formula & symmetry & method & ΔH$_{f}$ [eV per atom] \\
\hline
CsLiMn$_{2}$As$_{2}$ & P4mm, #99 & HSE06 & -0.65 \\
Mg$_{3}$ZnO$_{3}$F$_{2}$ & P3m1, #156 & r2SCAN+rVV10 & -2.94 \\